{"compound": "splitting of surface-bound Si2H6 into 2 surface-bound SiH3 fragments on rhodium(111) with a pre-existing silicon coverage of 9.9 atoms per nm²", "system": "A = 1.01 nm²", "method": "RPBE//rev-vdW-DF2", "remark": "the reactant is unbound in this method, so this means little", "activation barrier from the adsorbed reactant [eV]": 0.71}
{"compound": "cleavage of chlorine from surface-bound AlHCl2, with AlHCl and Cl both staying adsorbed, on Al3Ti(110) terminated by aluminum", "method": "r2SCAN+rVV10//rev-vdW-DF2", "remark": "the same calculation in rev-vdW-DF2 missed its lab check", "activation barrier from the adsorbed reactant [eV]": 0.37, "energy of the transition state relative to the gas-phase reactant [eV]": -1.75}
{"compound": "cyclo[CH2CH2CHCHCH]* → CpH* + H* on Co(0001)", "method": "r2SCAN+rVV10//rev-vdW-DF2", "remark": "the same calculation in rev-vdW-DF2 missed its lab check", "activation barrier from the adsorbed reactant [eV]": 0.21}
{"compound": "step c-[C(CH2)CCHCHCH](ad) → c-[C(CH)CCHCHCH](ad) + H(ad) on the Si-terminated (011) facet of PtSi (b < a < c)", "method": "RPBE//rev-vdW-DF2", "activation barrier from the adsorbed reactant [eV]": 1.12}
{"compound": "the reaction CH2CHCH2* → CH2CHCH* + H* on Co/Si-terminated CoSi(100)", "method": "rev-vdW-DF2", "remark": "this method missed its lab check; the barrier may be too low, as DFT didn't follow the whole path", "activation barrier from the adsorbed reactant [eV]": 1.27}
{"compound": "cleavage of hydrogen from surface-bound Mo(OH), with MoO and H both staying adsorbed, on Mo5Si3(110) terminated by silicon", "method": "rev-vdW-DF2", "remark": "this method missed its lab check; the barrier may be too low, as DFT didn't follow the whole path", "activation barrier from the adsorbed reactant [eV]": 1.08}
{"compound": "dissociation of adsorbed Mo(NH2)F4 into adsorbed Mo(NH)F4 and H on Mo/N-terminated β-Mo2N(001)", "method": "r2SCAN+rVV10//rev-vdW-DF2", "remark": "the same calculation in rev-vdW-DF2 missed its lab check; may include the slab's own magnetism", "activation barrier from the adsorbed reactant [eV]": 1.59}
{"compound": "the reaction Pt(MeCp)(CH3)2* → Pt(CH3)2* + (MeCp)* on Pt(111)", "method": "optB88-vdW//rev-vdW-DF2", "remark": "the same calculation in rev-vdW-DF2 missed its lab check", "activation barrier from the adsorbed reactant [eV]": 0.27}
{"compound": "SiCl3OCH(CH3)2* → SiCl2OCH(CH3)2* + Cl* on C49 TiSi2(021) (Si-terminated, a < c < b setting)", "method": "optB88-vdW//rev-vdW-DF2", "remark": "the same calculation in rev-vdW-DF2 missed its lab check; the saddle is mainly another motion than the bond's breaking", "activation barrier from the adsorbed reactant [eV]": 0.66, "energy of the transition state relative to the gas-phase reactant [eV]": -0.04}
{"compound": "reaction Mo((CH3)3CN)2(N(CH3)2)2* → Mo(CH3C(CH2)(CH3)N)((CH3)3CN)(N(CH3)2)2* + H* on Mo(321) precovered with 5.4 Al per nm²", "system": "A = 1.67 nm²", "method": "RPBE//rev-vdW-DF2", "remark": "the reactant is unbound in this method, so this means little", "activation barrier from the adsorbed reactant [eV]": 0.64}
{"compound": "the reaction Ir(MeCp)(chd)* → Ir(cyclo[CH2CHCHCHCHCH])(MeCp)* + H* on Ir(211)", "system": "chd: 1,3-cyclohexadiene", "method": "rev-vdW-DF2", "remark": "this method missed its lab check; DFT didn't follow the whole path", "activation barrier from the adsorbed reactant [eV]": 0.96, "energy of the transition state relative to the gas-phase reactant [eV]": -3.95}
{"compound": "elementary step MoO(OH)Br2* + * → MoO2Br2* + H* on tetragonal MoSi2(112) with Si termination", "method": "r2SCAN+rVV10//rev-vdW-DF2", "remark": "the same calculation in rev-vdW-DF2 missed its lab check; the surface itself rearranges; the saddle is mainly another motion than the bond's breaking; further bonds break past the saddle", "activation barrier from the adsorbed reactant [eV]": 1.28}
{"compound": "reaction Rh(C2H4)(Cp)* → Rh(C2H4)* + (Cp)* on Si-terminated MnP-type RhSi(011) (axes b < a < c)", "method": "RPBE//rev-vdW-DF2", "remark": "the barrier may be far too high, as the path may not begin at the reactant's lowest pose; DFT didn't follow the whole path", "activation barrier from the adsorbed reactant [eV]": 0.64}
{"compound": "*AlH3Cl → *AlH2Cl + *H on the Al/Ir-terminated IrAl(110) facet", "method": "rev-vdW-DF2", "remark": "this method missed its lab check; a bond is so stretched that an adsorbate may be little more than its pieces; the barrier may be too low, as DFT didn't follow the whole path", "activation barrier from the adsorbed reactant [eV]": 0.22}
{"compound": "CH3C(C)CH3_ad → CH3C(C)CH2_ad + H_ad on Al-terminated γ-TiAl (110)", "method": "optB88-vdW//rev-vdW-DF2", "remark": "the same calculation in rev-vdW-DF2 missed its lab check", "activation barrier from the adsorbed reactant [eV]": 1.13}
{"compound": "RuOF(ads) → RuO(ads) + F(ads) on the Ru(0001) surface", "method": "rev-vdW-DF2", "remark": "this method missed its lab check", "activation barrier from the adsorbed reactant [eV]": 0.83}
{"compound": "reaction Ni(acac)* → Ni(CH3C(O)CC(CH3)O)* + H* on Al/Ni-terminated NiAl(110)", "system": "acac: acetylacetonate", "method": "r2SCAN+rVV10//rev-vdW-DF2", "remark": "the same calculation in rev-vdW-DF2 missed its lab check; the barrier may be too low, as DFT didn't follow the whole path", "activation barrier from the adsorbed reactant [eV]": 1.26}
{"compound": "*AlFI → *AlF + *I on the Al/Rh-terminated RhAl(110) facet", "method": "optB88-vdW//rev-vdW-DF2", "remark": "the same calculation in rev-vdW-DF2 missed its lab check; a pose with a barely broken bond is lower; DFT didn't follow the whole path", "activation barrier from the adsorbed reactant [eV]": 0.03}
{"compound": "reaction tmeda* → CH3N(CH3)CH2CHN(CH3)CH3* + H* on Ni/Si-terminated NiSi(010) (axes b < a < c)", "system": "tmeda: tetramethylethylenediamine", "method": "r2SCAN+rVV10//rev-vdW-DF2", "remark": "the same calculation in rev-vdW-DF2 missed its lab check", "activation barrier from the adsorbed reactant [eV]": 1.21, "energy of the transition state relative to the gas-phase reactant [eV]": -0.67}
{"compound": "reaction Cu(hfac)(cod)* → Cu(CF3C(O)CC(CF3)O)(cod)* + H* on Cu(111)", "system": "cod: 1,5-cyclooctadiene, hfac: hexafluoroacetylacetonate", "method": "optB88-vdW//rev-vdW-DF2", "remark": "the same calculation in rev-vdW-DF2 missed its lab check; only an estimate, as no saddle converged", "activation barrier from the adsorbed reactant [eV]": 1.31, "energy of the transition state relative to the gas-phase reactant [eV]": -0.04}
{"compound": "*CH3CH(CH2)CH3 → *CH3C(CH2)CH3 + *H on theta-CuAl2(001) (Al-terminated)", "method": "rev-vdW-DF2", "remark": "this method missed its lab check", "activation barrier from the adsorbed reactant [eV]": 0.90}
{"compound": "the reaction CH3* → CH2* + H* on Al-terminated RuAl(100) precovered with 5.6 CH3 per nm²", "system": "1.07 nm² cell", "method": "r2SCAN+rVV10//rev-vdW-DF2", "remark": "the same calculation in rev-vdW-DF2 missed its lab check on clean surfaces' barriers; the layer rearranges into a higher form than its reference, and a lower one may exist", "activation barrier from the adsorbed reactant [eV]": 1.70}
{"compound": "reaction C6H6* → cyclo[CCHCHCHCHCH]* + H* on N/Ti-terminated TiN(100)", "method": "optB88-vdW//rev-vdW-DF2", "remark": "the same calculation in rev-vdW-DF2 missed its lab check", "activation barrier from the adsorbed reactant [eV]": 1.63, "energy of the transition state relative to the gas-phase reactant [eV]": 0.85}
{"compound": "reaction dmap* → CH3N(CH3)CH2C(CH3)O* + H* on Ni-terminated δ-Ni2Si(100) (axes b < a < c)", "system": "dmap: 1-dimethylamino-2-propoxide", "method": "r2SCAN+rVV10//rev-vdW-DF2", "remark": "the same calculation in rev-vdW-DF2 missed its lab check", "activation barrier from the adsorbed reactant [eV]": 1.14}